{"compound": "OH-terminated α-cristobalite SiO2(101) with 4.9 OH nm⁻² as single silanols", "system": "reaction O-H* + Al(iBu)3 → O-Al(iBu)2* + isobutane (first ligand exchange), 1.63 nm² cell", "method": "transition-state theory on r²SCAN+rVV10", "remark": "this method missed its lab check on barriers", "log10 of the rate constant of crossing the barrier in s⁻¹ (from the adsorbed state, 100 °C)": 7.2, "log10 of the rate constant of crossing the barrier in s⁻¹ (from the adsorbed state, 200 °C)": 8.4, "log10 of the rate constant of crossing the barrier in s⁻¹ (from the adsorbed state, 300 °C)": 9.2, "log10 of the rate constant of crossing the barrier in s⁻¹ (from the adsorbed state, 400 °C)": 9.7}
{"compound": "the intermediate in the aqueous oxidation of the Si-Ge bond of Si(GeH3)2(OH)-GeH3 (a cluster model of SiGe) by peracetic acid with HF", "system": "3 further explicit waters, etchant at 1 mol/L, its parts already together, multistep oxidation; at this point: adduct", "method": "ωB97M-V/SMD//B3LYP-D4", "Si-Ge Wiberg bond order (bond to the leaving group)": 0.87, "intrinsic atomic orbital charge on the central Si [e]": 0.83, "intrinsic atomic orbital charge on the leaving Ge [e]": 0.16}
{"compound": "GaSe-type In2SeTe homobilayer with Te-terminated inner faces, Se-terminated outer faces and In pairs mid-layer, sliding from the AbbA BccB to the AbbA CaaC stacking", "system": "sites lettered from the bottom, anions in capitals", "method": "r²SCAN+rVV10", "remark": "not checked against measurements", "lattice constant (fixed at the lone layer's) [Å]": 4.154, "magnitude of the electrostatic potential step across a lone GaSe-type In2SeTe layer on this lattice [V]": 0.290, "change in the electrostatic potential step (vacuum above minus below) [mV]": 55.4, "switchable 2D polarization (half the magnitude of the change in the vertical dipole per area) [pC/m]": 0.245, "interlayer binding energy [meV/Å²]": 14.64, "sliding barrier [meV per unit cell]": 18.95}
{"compound": "Y at Hf's lattice site in an m-HfO2(010) stack between Mo(110) electrodes", "system": "2.6 Å from the electrode's outer plane at interface 1, at a site bonded to 1 Mo + 5 O, 9.4×10¹³ per cm²", "method": "LAK", "remark": "one site in one model; not checked against measurements", "formation energy at the electrode's Fermi level (against hcp Y and hcp Hf) [eV]": -0.26}
{"compound": "amorphous Ga-Zn oxide (Ga:Zn = 1:5)", "system": "Zn atom (bonded to 4 O at 1.91 to 1.99 Å), defect-free, quenched sample 7", "method": "r²SCAN with semicore states", "remark": "such values missed their lab check; a learned potential made the glass", "quadrupole coupling C_Q of ⁶⁷Zn [MHz]": 16.3}
{"compound": "excess oxygen atom in a-Ti42C17N41", "system": "in one cell, at the most stable site, with nearby atoms Ti 1.98, Ti 2.10, Ti 2.13, Ti 2.14 Å away, without zero-point energy", "method": "r²SCAN", "remark": "not checked against measurements; a most stable site has a host atom moved to another place, and a lower one may have been missed; a learned potential made the glass", "solution energy at the most stable site (per atom, from triplet O2 gas) [eV]": -4.48}
{"compound": "cubic GaAs", "space_group": "F-43m, #216", "system": "Al_Ga at the As core of the 30° Shockley partial dislocation, Burgers vector 1/6⟨112⟩, line along ⟨110⟩, glide plane (111), core structure: glide set, with its core atoms paired along the line, one defect per 16.0 Å of line", "method": "r²SCAN", "distance from Al to its nearest atom (at the core, charge 0) [Å]": 2.43, "Löwdin charge of Al (at the core, charge 0) [e]": 0.37, "distance of its best site from the core's centre (charge 0) [Å]": 3.2, "excess Voronoi volume of its best site in the clean core (charge 0) [%]": 5.7}
{"compound": "polar orthorhombic (Pca21) HfO2 with Sr on 6.25% of the cation sites and compensating vacancies on 3.12% of the O sites", "system": "(111) film at 0% biaxial strain, one quasi-random Hf30Sr2O62 cell, uniform polarization reversal with oxygen crossing the cation planes, through Pbcm", "method": "HSE06 on r²SCAN+rVV10 geometries", "remark": "not checked against measurements", "switching barrier [meV per formula unit]": 164.8}
{"compound": "vacancy-compensated Sr-doped Pca2₁ Hf0.5Zr0.5O2, Sr on 6.25% of cation sites and vacancies on 3.12% of O sites", "system": "(001) film at +2% biaxial strain, one quasi-random Hf15Zr15Sr2O62 cell, lowest unconstrained path found for polarization reversal in 32 formula units", "method": "r²SCAN+rVV10", "remark": "not checked against measurements; the path passes a structure below both polar states", "switching barrier [meV per formula unit]": 29.5}
{"compound": "the reaction Al(CH3CH(CH2)CH3)3* → Al(CH3CH(CH2)CH3)2* + CH3CH(CH2)CH3* on Al-terminated RuAl(100) precovered with 1.9 CH3CH(CH2)CH3 per nm²", "system": "1.61 nm² cell", "method": "harmonic transition-state theory on r²SCAN+rVV10//rev-vdW-DF2", "remark": "the same calculation in rev-vdW-DF2 missed its lab check on clean surfaces' barriers; may be too fast, as any rise to the separated fragments isn't counted", "log10 of the forward rate constant in s⁻¹ (200 °C)": 3.1, "log10 of the forward rate constant in s⁻¹ (300 °C)": 4.9, "log10 of the forward rate constant in s⁻¹ (400 °C)": 6.2}
{"compound": "reactant complex of the gas-phase protolysis Ru(Me-amd)2(CO)2 + (CH3)3CNH2 → Ru((CH3)3CNH)(Me-amd)(CO)2 + HMe-amd", "system": "singlet; HMe-amd: N,N'-dimethylacetamidine, Me-amd: N,N'-dimethylacetamidinate", "method": "ωB97M-V//ωB97X-D3(BJ)", "remark": "not checked against measurements", "enthalpy at 298 K relative to the separated reactants [kJ/mol]": -39.0}
{"compound": "freestanding (001)-oriented monoclinic HfO2 (P21/c) thin film with a thickness of 6 cation layers", "system": "2×1 cell, bare, doped with 1 N for O and 1 F for O per 53 Å² cell, dopants in the outermost cation layer", "method": "r²SCAN+rVV10", "remark": "not checked against measurements", "shortest distance from N to F [Å]": 3.35, "mean change in the bond vectors far from the dopants [Å]": 0.01}
{"compound": "bare diamond(100), with symmetric dimers (2×1)", "system": "surface C atom (bonded to 3 C, and to O of the adsorbate; 0.1 Å above the adsorbate-free surface's top heavy atom) beside intact adsorbed acetic acid, coverage 0.99 per nm²", "method": "r²SCAN+rVV10", "remark": "a lower magnetic state wasn't used; at best metastable, as a reacted form is lower", "shortest bond length C-C [Å]": 1.53, "longest bond length C-C [Å]": 1.56, "bond length C-O (to the adsorbate) [Å]": 1.43}
{"compound": "CuAu-type In0.5Ga0.5As", "system": "point defect Pt_Ga, an ordered alloy, in its lowest form at each charge", "method": "HSE", "remark": "not checked against measurements", "relaxation volume (charge 0) [Å³]": -3.3, "slope of the formation energy with tensile biaxial strain in the (001) plane (charge 0) [meV/%]": -82, "slope of the formation energy with tensile strain under uniaxial stress along [100] of the tetragonal cell (charge 0, minimum over orientations) [meV/%]": -73, "slope of the formation energy with tensile strain under uniaxial stress along [100] of the tetragonal cell (charge 0, maximum over orientations) [meV/%]": -7}
{"compound": "bare wurtzite ZnO(10-10)", "system": "surface Zn atom (bonded to 3 O, and to O of the adsorbate; 0.1 Å above the adsorbate-free surface's top heavy atom) beside reacted acetic acid (split into C2H3O2 (on Zn) and H (on O)), coverage 0.75 per nm²", "method": "r²SCAN on r²SCAN+rVV10 geometries", "remark": "other products may be lower", "Bader charge of Zn (ground state) [e]": 1.31, "Bader charge of Zn (with the core hole, counting its charge) [e]": 1.90}
{"compound": "aqueous-phase reaction of HF2⁻ with Si(SiH3)F2-SiH3 (Si cluster model) that breaks the Si-Si bond", "system": "1 further explicit water, etchant at 1 mol/L, an alternative to the lowest path found, associative path", "method": "r²SCAN-D4/SMD//B3LYP-D4", "remark": "this method missed its lab check; rough, as a constrained structure stands in for a saddle; with so few waters the barrier may be far off", "Gibbs energy barrier at 25 °C (largest rise from the reactants or any minimum reached first) [kJ/mol]": 49.9}
{"compound": "Si2H6 adsorbed on Mo(321) precovered with 6.3 Br per nm²", "system": "1.11 nm² cell", "method": "RPBE//rev-vdW-DF2", "remark": "the same calculation in rev-vdW-DF2 missed its lab check on clean surfaces; an adsorbed state may be short-lived; it may split as it lands", "adsorption energy (negative if bound) [eV]": 0.28, "change in adsorption energy from the clean surface (positive if weaker) [eV]": 2.14}
{"compound": "single Mg impurity atom in a borosilicate glass of composition four B to 15 Si", "system": "Fermi level at mid-gap", "method": "r²SCAN", "remark": "not checked against measurements; the glass is a bond-switching model", "most stable charge state [e]": 2}
{"compound": "cubic HfC", "space_group": "Fm-3m, #225", "system": "vacancy-mediated iron diffusion, on C's site, paired with a vacancy of C, rich limits set by the pure elements or spontaneous vacancies, ignoring other compounds", "method": "r²SCAN", "remark": "this method missed its lab check; diffusion in real samples may be far faster", "activation energy of diffusion with equilibrium vacancies (Hf-rich) [eV]": 2.70, "activation energy of diffusion with equilibrium vacancies (C-rich) [eV]": 4.14}
{"compound": "amorphous InGaZnO4 with 6.9 OH per nm²", "system": "band of the bend of OH bonded to Hf and In (the higher in wavenumber of 2 such; one mode per cell) at the reacting site after the step O-HfCl3* + H2O → O-HfCl2(OH)* + HCl (earlier: HfCl4 binds at O-H and loses Cl as HCl), 1.2 nm² cell", "method": "GGA-PBEsol", "remark": "not checked against measurements; one small patch, and a learned potential made the glass; other bonds also changed, which the equation doesn't show; the product may have lower forms", "infrared intensity (per cell, field normal to the surface) [km/mol]": 19}
{"compound": "gaseous SbCl3(OH2)", "system": "name: aquatrichloroantimony", "method": "binary-encounter-Bethe (BEB) theory on G0W0 levels//ωB97X-D3(BJ)", "remark": "not checked against measurements", "total electron-impact ionization cross section at 12 eV [Å²]": 0.381, "total electron-impact ionization cross section at 15 eV [Å²]": 2.69, "total electron-impact ionization cross section at 20 eV [Å²]": 6.82, "total electron-impact ionization cross section at 30 eV [Å²]": 12.3, "total electron-impact ionization cross section at 50 eV [Å²]": 16.5, "total electron-impact ionization cross section at 70 eV [Å²]": 17.1}
{"compound": "cubic TaC", "space_group": "Fm-3m, #225", "system": "diffusion of interstitial sulfur, at rest S takes a site of C and pushes that atom out, under 1 bar each of H2S and H2, as if the solution stayed dilute and no compound formed", "method": "RPBE + harmonic transition-state theory on rescaled r²SCAN geometries and vibrations", "remark": "not checked against measurements; the small cell strains the interstitial, raising its energy; the small cell strains the saddle, raising its energy", "log10 of the permeability in atoms/(m s) (100 °C)": -116.7, "log10 of the permeability in atoms/(m s) (400 °C)": -56.0, "log10 of the permeability in atoms/(m s) (800 °C)": -27.7}
{"compound": "bare Ag(111) surface", "system": "ordered monolayer of the amine C4H11N (R-NH2 → RNH2*, R = butyl), 4.63 molecules per nm², 1 per cell", "method": "rev-vdW-DF2", "remark": "not checked against measurements", "reaction energy per molecule (from the uncoated surface and the gas, negative if favourable) [eV]": -0.70, "reaction energy per area (from the uncoated surface and the gas, negative if favourable) [eV/nm²]": -3.2, "work function of the uncoated surface [eV]": 4.77}
{"compound": "fluorinated (110) surface of rutile SnO2 bearing 9.3 F atoms per nm²", "system": "reaction Sn(C2H5)3* + F* + Zn(C2H5)2(g) → Sn(C2H5)4* + ZnF(C2H5)(g) at a top Sn atom (originally bonded to 5 O and 1 F), 1.29 nm² cell", "method": "RPBE//r²SCAN+rVV10", "remark": "not checked against measurements; a state may be metastable; sensitive to the slab's thickness", "reaction energy of the ligand's uptake [eV]": 0.83}
{"compound": "reaction HfCp2(NH)Cl* → Hf(HCl)Cp2N* on Hf/N-terminated HfN(100)", "method": "harmonic transition-state theory on r²SCAN+rVV10//rev-vdW-DF2", "remark": "the same calculation in rev-vdW-DF2 missed its lab check on barriers; the barrier may be far too high, as the path may not begin at the reactant's lowest pose; the path's real top is probably higher; probably too high; only an estimate, as no saddle converged; a reactant or product has no intact minimum", "log10 of the forward rate constant in s⁻¹ (200 °C)": -27.1, "log10 of the forward rate constant in s⁻¹ (300 °C)": -19.6, "log10 of the forward rate constant in s⁻¹ (400 °C)": -14.4}
{"compound": "reaction Co(tmeda)Cl2* → Co(CH3N(CH2)CH2CH2N(CH3)CH3)Cl2* + H* on Si-terminated CoSi2(111)", "system": "tmeda: tetramethylethylenediamine", "method": "harmonic transition-state theory on RPBE//rev-vdW-DF2", "remark": "the barrier may be far too high, as the path may not begin at the reactant's lowest pose", "log10 of the forward rate constant in s⁻¹ (200 °C)": 3.2, "log10 of the forward rate constant in s⁻¹ (300 °C)": 5.1, "log10 of the forward rate constant in s⁻¹ (400 °C)": 6.4}
{"compound": "an extra Rh atom in amorphous Al3O3N", "system": "charge +2, Fermi level at mid-gap, mean over cells' lowest sites", "method": "PBEsol on r²SCAN geometries", "remark": "not checked against measurements; a learned potential made the glass", "solution energy (against bulk Rh) [eV]": 3.55, "solution energy (against a free Rh atom) [eV]": -3.13}
{"compound": "(10-10)-oriented β-Si3N4 with surface concentrations of 4.5 × 10¹⁴ NH2/cm² and 4.5 × 10¹⁴ NH/cm²", "system": "surface N atom (bonded to 2 H and Si, and to B of the adsorbate; donating 2 H bonds to N; 0.1 Å above the adsorbate-free surface's top heavy atom) beside intact adsorbed BCl3, coverage 0.76 per nm²", "method": "HSE06 ΔSCF on r²SCAN+rVV10 geometries", "remark": "its lab check passed, but had no case like this", "core-level N 1s binding energy (from the vacuum level of the adsorbate-free surface, calibrated to one measured line) [eV]": 403.87, "core-level N 1s binding-energy shift (relative to the substrate's own line) [eV]": 2.46}
{"compound": "amorphous In-Ga oxide (In:Ga = 1:5)", "system": "In atom (with a share of the trapped electrons; neighbours O at 2.11, 2.13, 2.18, 2.42 and 2.43 Å; nearest metal Ga at 2.63 Å; 3.1 Å from the defect) at interstitial H (charge -1; as a hydroxyl; nearest metals Ga at 2.5 Å, Ga at 2.5 Å, Ga at 2.6 Å, Ga at 2.6 Å and Ga at 2.9 Å)", "method": "r²SCAN", "remark": "a learned potential made the glass; metals trap two of the electrons, and in HSE06 such forms are almost never as stable as charge +1; includes a lasting rearrangement of the glass", "gain of s electrons in the atom's sphere (relative to the same atom without the defect)": 0.07}
{"compound": "a single Cr adatom at an A step (with a square microfacet) of Cu(111)", "method": "RPBE", "remark": "the same calculation in r2SCAN+rVV10 missed its lab check on metal adatoms", "adsorption energy at the step's foot, from the free atom (negative if bound) [eV]": -2.424}
{"compound": "β-Ga2O3", "space_group": "C2/m, #12", "system": "Zr_Ga-O_i complex, charge 0, spin 1/2, on the Ga site with 6 O at a mean 2.00 Å, about C1 symmetry, nucleus: O with 1 Ga at 2.00 Å, 2 O at 2.05 to 2.19 Å and 1 Zr at 2.08 Å, part of the defect and with the most spin", "method": "HSE", "remark": "this charge is never the stable one", "principal ¹⁷O hyperfine value (smallest in size) [MHz]": 69.9, "principal ¹⁷O hyperfine value (middle in size) [MHz]": 70.8, "principal ¹⁷O hyperfine value (largest in size) [MHz]": -251, "core-polarization part of the isotropic ¹⁷O hyperfine coupling [MHz]": 94.3}
{"compound": "BN", "space_group": "F-43m", "system": "Cr on B's site, charge +1, spin 1, about Td symmetry, nucleus: N with 3 B at 1.56 Å and 1 Cr at 1.77 Å, 1.77 Å from the atom with the most spin, mean of 4 alike", "method": "r²SCAN on HSE06 geometries", "remark": "in a test radical the isotropic part was over 25% off the all-electron value", "isotropic ¹⁴N hyperfine coupling a [MHz]": -3.39, "axial ¹⁴N hyperfine coupling b (A∥ = a + 2b) [MHz]": -0.89}